Simulation summary

With r2SCAN, we obtain for a (100) slab of ordered CdS₀.₅Se₀.₅ (No. 129) (film 4.0 angstroms in thickness) a surface energy per unit area of 0.46 J/m².

With r²SCAN+rVV10, we obtain for a (010) slab of orthorhombic platinum silicide (film 3.6 angstroms in thickness) (remark: doubtful: it includes the strain energy of another functional's geometry) a surface energy per unit area of 1.46 J/m².

With PBEsol, we obtain for a (111) slab of L12 Pt₃Fe (No. 221) (film 6.7 angstroms in thickness) (remark: not the ground state) a surface energy per unit area of 1.92 J/m².

With PBEsol, we obtain for a (010) slab of Cd₂ZnS₂Se (No. 44) (film 18.2 angstroms in thickness) a surface energy per unit area of 0.44 J/m².

With BLYP, we obtain for a (100) slab of Cu₂TlSe₂ (No. 139) (film 3.8 angstroms in thickness) (remark: doubtful: it includes the strain energy of another functional's geometry) a surface energy per unit area of 0.03 J/m².

With PW91, we obtain for a (11-20) slab of ordered Ga₀.₈Al₀.₂Sb (No. 160) (film 8.7 angstroms in thickness) (remark: doubtful: it includes the strain energy of another functional's geometry) a surface energy per unit area of 0.46 J/m².

Calculations on a (001) slab of titanium dioxide(B) (No. 12) (film 19.0 angstroms in thickness) with PBE yield a surface energy per unit area of 0.40 J/m². Experimentally, TiO2 (rutile, P42/mnm) has a mean surface energy of 2.2 J/m² (calorimetry).

Calculations on a (11-20) slab of titanium monosulfide (TiS) (No. 187) (film 11.3 angstroms in thickness) with PBEsol yield a surface energy per unit area of 2.01 J/m².

With AM05, we obtain for a (100) slab of HInO₂ (No. 31) (film 8.2 angstroms in thickness) (remark: doubtful: it includes the strain energy of another functional's geometry) a surface energy per unit area of 1.31 J/m².

Calculations on a (100) slab of Cd₃F₂Br₄ (No. 139) (film 4.1 angstroms in thickness) with PBE yield a surface energy per unit area of 0.17 J/m².

With RPBE, we obtain for a (100) slab of NbWO₄ (No. 119) (film 4.0 angstroms in thickness) (remark: doubtful: it includes the strain energy of another functional's geometry) a surface energy per unit area of 0.81 J/m².

With PBEsol, we obtain for the (010) surface of IrPtGeSi (Pmn21) (11.0 Å film) a surface energy per unit area of 2.15 J/m².

Calculations on the (11-20) surface of CdHgTe2 (R3m) (9.2 Å film) with rVV10 (remark: doubtful: it includes the strain energy of another functional's geometry) yield a surface energy per unit area of 0.31 J/m².

Calculations on the (100) surface of HfTa2O6 (I4/mmm) (3.5 Å film) with PBEsol yield a surface energy per unit area of 0.86 J/m².

With PET-MAD-S 1.6 (machine-learned potential), we obtain for the (010) surface of YSc2In2N5 (Imm2) (4.6 Å film) a surface energy per unit area of 1.09 J/m².

With PBE, we obtain for a (10-10) slab of ordered Sc₀.₅Ga₀.₅N (No. 166) (film 4.5 angstroms in thickness) a surface energy per unit area of 2.02 J/m².

Calculations on a (11-20) slab of MgSnSSe (No. 160) (film 5.9 angstroms in thickness) with LDA yield a surface energy per unit area of 0.54 J/m².

With PET-MAD-S 1.6 (machine-learned potential), we obtain for the (110) surface of LuAuSn (F-43m) (9.3 Å film) a surface energy per unit area of 1.36 J/m².

Calculations on the (001) surface of rock-salt ScN (Fm-3m) (6.8 Å film) with r²SCAN+D3(BJ)-ATM yield a surface energy per unit area of 1.58 J/m².

Calculations on a (10-10) slab of wurtzite gallium nitride (No. 186) (film 5.6 angstroms in thickness) with PET-OMat-S (machine-learned potential) yield a surface energy per unit area of 1.43 J/m².

Calculations on the (001) surface of CdAs (Pbca) (8.0 Å film) with rev-vdW-DF2 (remark: doubtful: it includes the strain energy of another functional's geometry) yield a surface energy per unit area of 0.54 J/m².

Calculations on a (100) slab of FeTeS (No. 31) (film 7.2 angstroms in thickness) with LDA+U (remark: doubtful: it includes the strain energy of another functional's geometry) yield a surface energy per unit area of 1.33 J/m².

With r²SCAN+D4, we obtain for a (100) slab of SrAl₄ (No. 139) (film 8.8 angstroms in thickness) (remark: doubtful: it includes the strain energy of another functional's geometry) a surface energy per unit area of 0.95 J/m².

With PBE, we obtain for a (010) slab of HfTiCSi (No. 26) (film 4.8 angstroms in thickness) a surface energy per unit area of 1.92 J/m².

Calculations on a (001) slab of MgHf₂O₅ (No. 63) (film 15.7 angstroms in thickness) with PBEsol (remark: doubtful: it includes the strain energy of another functional's geometry) yield a surface energy per unit area of 1.83 J/m².

With PBE, we obtain for a (11-20) slab of KSn₂AsBr₂ (No. 187) (film 8.3 angstroms in thickness) (remark: doubtful: it includes the strain energy of another functional's geometry) a surface energy per unit area of 0.18 J/m².

With PET-OMAD-S (machine-learned potential), we obtain for the (110) surface of cubic BAs (F-43m) (5.1 Å film) a surface energy per unit area of 1.61 J/m².

Calculations on the (11-20) surface of LuF3 (P-3m1) (3.9 Å film) with PET-MAD-S 1.6 (machine-learned potential) yield a surface energy per unit area of 0.29 J/m².

With PBE, we obtain for a (11-20) slab of CoFe (No. 166) (film 6.4 angstroms in thickness) a surface energy per unit area of 2.35 J/m².

With PBE, we obtain for a (11-20) slab of WSiC₂ (No. 156) (film 6.2 angstroms in thickness) a surface energy per unit area of 1.94 J/m².

Calculations on the (110) surface of SrAg2 (Imma) (10.3 Å film) with PET-OMAD-S (machine-learned potential) yield a surface energy per unit area of 0.80 J/m².

Calculations on a (111) slab of stannous fluoride (SnF₂) (No. 225) (film 6.7 angstroms in thickness) with PBEsol yield a surface energy per unit area of 0.06 J/m².